{"formula": "Al-terminated θ-CuAl2(110) / Si-terminated fluorite CoSi2(111) junction", "case": "bottom-up sequence, lattice matching 4:7 (surface cells), largest strain 1.8%, in-plane rotation of close-packed rows 9° per successive crystal", "xc": "LAK + Landauer transport", "remark": "the same calculation in r2SCAN missed its lab check on sharp joins of pure metals; an idealized interface; may not be converged; a lower structure may exist", "ASR (area-specific resistance) [fΩ m²]": 2.16, "⟨R⟩ for electrons incident from the bottom CuAl2 [%]": 66.3, "averaged electron reflection probability from the overlying CoSi2 side [%]": 63.6, "ballistic Landauer conductance per unit area [×10¹⁵ S/m²]": 0.3003}
{"formula": "two-atom system of uncharged V and Sb in free space", "case": "unrestricted formalism, lowest electronic state obtained", "xc": "scalar-relativistic r2SCAN", "expectation value of S² at a separation of 0.6 Å": 0.00, "expectation value of S² at a separation of 0.7 Å": 0.00, "expectation value of S² at a separation of 0.8 Å": 0.00, "expectation value of S² at a separation of 0.9 Å": 0.00, "expectation value of S² at a separation of 1 Å": 0.00, "expectation value of S² at a separation of 1.1 Å": 0.00}
{"formula": "Si-I", "case": "H_i defect, charge 0, spin 1/2, about D3d symmetry, nucleus: Si with 4 Si at 2.35 to 2.36 Å, 4.15 Å from the atom with the most spin, mean of 6 alike", "xc": "r2SCAN on HSE06 geometries", "remark": "this charge is never the stable one; probably depends on the cell's size", "Voronoi spin population of the atom [electrons]": 0.003}
{"formula": "interstitial H in amorphous In-Zn oxide (In:Zn = 1:2)", "xc": "HISS", "remark": "a learned potential made the glass; not checked against measurements; some of its traps are shallow in r2SCAN, and may ionise in a larger cell", "std. dev. across sites of the relative energy of OH with two neighboring trapped electrons vs. the hydride (charge -1) [eV]": 0.58}
{"formula": "oxygen vacancy near the a-La2O3/a-HfO2 interface", "case": "d = 3.5 Å from interface 2 into a-La2O3, local coordination 4 × La", "xc": "HSE06 hybrid DFT", "remark": "one site in one model", "net spin magnetic moment in charge state +2 [μB]": 0.00, "d_min(La–La) across the vacancy, q = +2 [Å]": 3.99}
{"formula": "α-AlF3(01-12) with one added AlF3 unit", "case": "reaction Al(NMe3)* + NMe3(g) → Al(NMe3)2* at the added Al atom (originally bonded to 5 F), 1.92 nm² cell", "xc": "r2SCAN+rVV10", "remark": "not checked against measurements; a state may be metastable", "energy of reaction for ligand uptake [eV]": -1.09}
{"formula": "added hydrogen atom in amorphous Ni50Zr50", "case": "highest transition state along the easiest infinite diffusion path in a single cell, Zr neighbor distances 1.93/1.96/1.97 Å", "xc": "r2SCAN meta-GGA", "remark": "a learned potential made the glass", "imaginary vibrational frequency of H in the fixed host (lowest of three modes) [cm⁻¹]": 512, "H vibrational frequency (host atoms fixed, middle of three modes) [1/cm]": 1456, "H vib. freq. (highest of 3, fixed host) [1/cm]": 1530}
{"formula": "Hf", "sg": "P63/mmc", "case": "interstitial H, another low site, H next to 6 Hf, 2.23 Å from the nearest ideal Hf site", "xc": "r2SCAN meta-GGA", "q_Bader(H) [e]": -0.71, "V_Bader(H) [Å^3]": 5.9}
{"formula": "rutile O2Ti", "case": "V_O defect, charge +1, spin 1/2, about Cs symmetry, nucleus: O with 3 Ti at 1.87 to 1.99 Å, 1.99 Å from the atom with the most spin", "xc": "HSE06 hybrid DFT", "remark": "the defect's images may have set the spin's place; its structure isn't quite that of the measured centre", "¹⁷O A_iso [MHz]": 6.84, "electron–nuclear dipolar coupling constant T for ¹⁷O (A∥ = A_iso + 2T) [MHz]": -3.25, "Voronoi spin population of the atom [electrons]": 0.017, "net s-electron spin within the atom's projector augmented-wave sphere [electrons]": -0.001, "local p-channel spin population (PAW-sphere projection) [electrons]": -0.009}
{"formula": "gas-phase reaction HfCpCl3 + SiH(OSiH3)3 → HfHCpCl2 + SiCl(OSiH3)3", "case": "second reactant: a molecular model of a hydride; surface modeled: silica", "xc": "ωB97M-V//ωB97X-D3(BJ)", "remark": "another of the model's groups binds in the highest saddle, which may lie too low", "Eckart tunnelling correction κ for the highest-energy TS at 100 °C": 1, "Eckart tunnelling correction κ for the highest-energy TS at 200 °C": 1, "Eckart tunnelling correction κ for the highest-energy TS at 300 °C": 1, "Eckart tunnelling correction κ for the highest-energy TS at 400 °C": 1}
{"formula": "low-density amorphous structure of InGaZnO4 at 5.24 grams per cubic centimetre", "case": "O atom (neighbours Ga at 1.94 Å (which has 5 O), Zn at 1.97 Å (4 O), Zn at 2.09 Å (4 O), In at 2.16 Å (5 O)), defect-free, melt-quenched sample 1", "xc": "LAK ΔSCF on r2SCAN geometries", "remark": "not checked against measurements; a learned potential made the glass", "O 1s core-level binding energy shift relative to the O average in the defect-free film [eV]": 0.29}
{"formula": "hydroxylated monoclinic ZrO2(-111) surface (4.5 bridging OH/nm²)", "case": "surface O atom (bonded to 3 Zr, and to Cl of the adsorbate; 0.8 Å below the adsorbate-free surface's top heavy atom) beside reacted ClF3 (split into ClF (on O) and 2 × F (on Zr)), surface coverage 0.75 nm⁻²", "xc": "PBEsol ΔSCF on r2SCAN+rVV10 geometries", "remark": "its lab check passed, but had no case like this; other products may be lower", "O 1s XPS peak position on a binding-energy scale zeroed at the adsorbate-free surface's vacuum level and calibrated with one measured line [eV]": 536.19, "ΔBE(O 1s) vs. the substrate peak [eV]": 1.36}
{"formula": "CHCHCCCH2CHC* + O* → CCHCH2CCCHC* + OH* step on the (111) surface of Ir", "xc": "harmonic transition-state theory on rev-vdW-DF2", "remark": "this method missed its lab check on barriers; a much lower path may exist", "log10(kf/s⁻¹) at 200 °C, per site at unit coverages": -3.7, "log10(kf/s⁻¹) at 300 °C, per site at unit coverages": -0.7, "log10(kf/s⁻¹) at 400 °C, per site at unit coverages": 1.4, "log10 of the reverse reaction rate per site in s⁻¹ at unit coverages and 300 °C": 3.4}
{"formula": "zinc-blende GaP", "sg": "F-43m", "case": "interstitial O, neutral", "xc": "r2SCAN meta-GGA", "remark": "rough, as an atom is too loosely held to be harmonic", "on-site IFC of O (softest axis) [eV/Å²]": 0.9, "intermediate principal on-site spring constant k_mid of oxygen [eV/Å²]": 5.0, "O self-force constant along the stiffest principal axis [eV/Å²]": 49.6}
{"formula": "amorphous HfO2 with 6.7 OH per nm²", "case": "AsH3 adsorbed, 1.19 nm² cell", "xc": "HSE06-D3(BJ)//r2SCAN+rVV10", "remark": "not checked against measurements; one patch of a glass that a learned potential made", "adsorption energy for molecular (undissociated) adsorption, negative if favorable [eV]": -0.68}
{"formula": "wurtzite AlN", "sg": "P63mc", "case": "Co_Al defect", "xc": "r2SCAN with HSE06 band edges", "remark": "such peaks were too low in GaN; this method missed its lab check on levels", "emission peak energy for radiative electron capture in charge state 0 [eV]": 2.52}
{"formula": "gas-phase NH2⁺ formation via e⁻ + InF(NH2) → InF + NH2⁺ + 2e⁻", "xc": "B2GP-PLYP-D3(BJ)//ωB97X-D3(BJ)", "remark": "not checked against measurements", "thermochemical onset at 0 K [eV]": 11.83}
{"formula": "amorphous Ga2O3", "case": "O atom (neighbours Ga at 1.82 Å (which has 5 O), Ga at 1.91 Å (5 O), Ga at 2.20 Å (6 O)), no defects, quench no. 4, restructured to lower energy, spectral broadening 1 eV, energy calibration based on the experimental peak position of ZnO", "xc": "r2SCAN with a full core hole", "remark": "not checked against measurements; a learned potential made the glass", "oxygen K-edge photoabsorption cross section at peak 1 of 2 [Mb]": 1.32, "oxygen K-edge photoabsorption cross section at peak 2 of 2 [Mb]": 0.60}
{"formula": "initially clean (10-10) facet of wurtzite-phase ZnO with HF adsorbed to an areal density of 6.0 × 10¹⁴ cm⁻²", "case": "simulation cell with a 1.34 nm² cross-section parallel to the surface", "xc": "r2SCAN+rVV10", "remark": "a rebuilt layer, which a real surface needn't reach; from a provisional projection", "mean ICOHP of the intact O–Zn back bonds before modification, for surface O bonded to 1 H of the added atoms [eV]": -2.56, "avg. ICOHP (O–Zn back bonds, intact), after modification, surface O bound to 1 added H [eV]": -1.76}
{"formula": "ZrO2 in the tetragonal P42/nmc phase with 6.25% barium and 6.25% tungsten substitution on the cation sublattice", "case": "cell and ions relaxed to zero stress, single Zr28Ba2W2O64 SQS cell", "xc": "r2SCAN+rVV10", "remark": "not checked against measurements; the tetragonal cell is distorted, and is tetragonal only on average", "calculated band-gap energy (counting any defect levels) [eV]": 3.27}
{"formula": "cubic Rh", "sg": "Fm-3m", "case": "uniaxial strain εzz, z ⊥ (111), εxx = εyy = εxy = 0", "xc": "DFT (PBEsol)", "σ_true (tension, ε = 1.2%) [GPa]": 6.62, "σ_true (tension, ε = 3%) [GPa]": 15.2, "σ_true (tension, ε = 6%) [GPa]": 26.5, "σ_true (tension, ε = 9%) [GPa]": 34.5}
{"formula": "zinc-blende GeSi", "sg": "F-43m", "case": "sulfur diffusing interstitially, an ordered alloy, path: the lowest for long-range travel, charge 0", "xc": "r2SCAN meta-GGA", "remark": "not checked against measurements", "migration barrier Em [eV]": 1.54}
{"formula": "MFM capacitor at 0 V (ferroelectric: Pca21 ZrO2 (111), both electrodes: Rh (111))", "case": "6 cation planes thick, fcc Rh strained to fit the film, abrupt single-domain model, polarization counted from cubic fluorite, at the interface that the polarization points away from", "xc": "r2SCAN+rVV10", "remark": "not checked against measurements", "areal density of contacts between oxygen in the film and rhodium in the electrode [per nm²]": 10.9, "smallest interatomic separation between film-side O and electrode-side Rh [Å]": 1.97, "average contact length d_avg from oxygen in the film to rhodium in the electrode [Å]": 2.18, "areal density of contacts between zirconium in the film and rhodium in the electrode [per nm²]": 32.8, "smallest interatomic separation between film-side Zr and electrode-side Rh [Å]": 2.92, "average contact length d_avg from zirconium in the film to rhodium in the electrode [Å]": 3.43}
{"formula": "cubic Nb", "sg": "Im-3m", "case": "isolated [111] nanowire with a diameter of 0.49 nm, made, 3 atoms/cell, 300 K, I ∥ wire axis", "xc": "r2SCAN meta-GGA", "remark": "not checked against measurements; magnetic here, unlike the bulk, perhaps spuriously; functionals differ widely on its moments; another spin state competes", "G_ball [G₀]": 2.99, "ballistic conductance per unit cross-sectional area [×10¹⁵ S/m²]": 1.21, "ballistic conductance per unit area normalised by its bulk value": 0.656, "ratio of electrical conductivity to that of the bulk for a common constant relaxation time": 0.733, "ballistic conductance fraction max(G↑, G↓)/(G↑ + G↓) [%]": 62}
{"formula": "clean (0001) surface of ruthenium", "case": "reaction [C4H10O3P]* + MoCl5 → Cl* + [C4H10O3P]MoCl4* at a full inhibitor layer of butylphosphonic acid (bound by BuPO3H2 → PC4H10O3* + ½ H2; 5.7 per nm²), less one molecule per cell,, surface cell area 1.57 nm², p = 10 Pa", "xc": "transition-state theory on r2SCAN+rVV10", "remark": "not checked against measurements; each molecule is taken to wait as the bound ion; from a constrained structure, not a true saddle; includes a rearrangement of the surface; other bonds change too; the reference layer relaxed to a lower form; the top may be a constrained point on the way into the layer; with estimated vibrations", "log10 of the back-reaction rate constant in s⁻¹ at 400 °C": -5.3}
{"formula": "the Al adatom on fcc Al(311)", "case": "in a larger cell of 132 sites, ideal cut", "xc": "RPBE", "remark": "the same calculation in r2SCAN missed its lab check; no saddle was resolved above the path's highest minimum; the saddle point is unconfirmed", "migration energy Em for motion along [0-11] [eV]": 0.26}
{"formula": "clean (110) surface of molybdenum", "case": "Mo(C6H6)2 adsorbed, surface cell area 1.12 nm², p = 10 Pa", "xc": "transition-state theory on optB88-vdW//r2SCAN+rVV10", "remark": "not checked against measurements; a structure isn't fully relaxed; crowded by its periodic images; the adsorbed molecule has a nearly broken bond", "log10(θ) at adsorption-desorption equilibrium for the intact molecule, 250 °C, reactions ignored": 0.0}
{"formula": "missing oxygen atom in amorphous In-Ga oxide with an In-to-Ga atomic ratio of 1:2", "xc": "DD-PBE0", "remark": "a learned potential made the glass; not checked against measurements; some of its traps are shallow in r2SCAN, and may ionise in a larger cell", "transition energy E(+2/0), standard deviation over sites [eV]": 0.49, "standard deviation of the (+2/0) charge transition level over sites, after any downhill hop in each charge state [eV]": 0.40, "std. dev. over sites of the (+2/0) charge-state transition level, both charges at a fixed site [eV]": 0.41}
{"formula": "wurtzite GaN with Mg on 4.17% of the cation sites and Zr on 4.17% of the cation sites", "case": "stress-free, one quasi-random Ga44Mg2Zr2N48 cell", "xc": "HSE06 hybrid DFT", "remark": "this method missed its lab check", "calculated band-gap energy (counting any defect levels) [eV]": 3.23}
{"formula": "hydroxylated α-Al2O3(0001), with 15.3 bridging OH per nm²", "case": "Al atom (in C2H5Al; bonded to C, and to 3 O of the surface) of the adsorbed product of the step O-H* + O-AlEt2* → (O)2AlEt* + C2H6 (earlier: AlEt3 monomer binds at O-H and loses Et as C2H6), coverage 0.73 per nm²", "xc": "r2SCAN ΔSCF on r2SCAN+rVV10 geometries", "remark": "its lab check passed, but had no case like this; its calibration, in a metal, may not carry over; the product may have lower forms", "Al 2p3/2 XPS peak position on a binding-energy scale zeroed at the adsorbate-free surface's vacuum level and calibrated with one measured line [eV]": 77.30}
{"formula": "the gas-phase dissociative electron attachment e⁻ + AsH(CF3) → AsH + CF3⁻", "xc": "ωB97M-V//ωB97X-D3(BJ)", "remark": "not checked against measurements", "thermochemical onset at 0 K [eV]": 0.74}
{"formula": "bare cubic TaN(100), distorted", "case": "HfI4 adsorbed, cell footprint 1.54 nm²", "xc": "optB88-vdW//r2SCAN+rVV10", "remark": "not checked against measurements; a structure isn't fully relaxed; its electronic state is in doubt; the ideal slab's distortion is peculiar to this cell", "adsorption energy for molecular (undissociated) adsorption, negative if favorable [eV]": -4.07}